Calculated properties

Compound & Space group & Theory & TASK-calculated energy separation between the lowest direct gap and the fundamental gap [eV] \\
\hline
LaAcCoAlO6 & P4/nmm & TASK & 0.00 \\